Compound	System	Theory	Remark	Reactant adsorption energy before reaction (negative means binding) [eV]	Reaction energy referenced to the separated reactants [eV]	Minimum ΔE_rxn over the sites sampled (separated reactants → product) [eV]
α-cristobalite SiO2(101) slab with a surface concentration of 4.9 F atoms per nm²	etch step (*O)2SiF2 + F(g) → (*O)SiF3 + *O• (F• breaking the Si-O back bond, from the Si side; once the site has reacted with 1 HF), in-plane supercell area: 1.63 nm2	ωB97M-V//r2SCAN+rVV10	not checked against measurements	-0.05	-0.62	-0.87